PBEsol predicts that the neutral oxygen self-interstitial in indium copper gallium oxide InCuGa2O4 in P-6m2, #187 (32-atom supercell) has a maximum host-atom displacement Δr_max of 0.203 angstrom.

PBE predicts that the neutral hydrogen interstitial in NaCl-type CdSe (32-atom supercell) has a maximum host-atom displacement Δr_max of 0.237 angstrom.

LDA predicts that the neutral hydrogen interstitial in double perovskite OsLiBa2O6 (30-atom supercell) has a maximum host-atom displacement Δr_max of 0.282 angstrom.

r2SCAN gives a neutral Cl interstitial in Y2PCl3 in P4/mmm (24-atom cell) a maximum host-atom displacement Δr_max of 0.400 angstrom.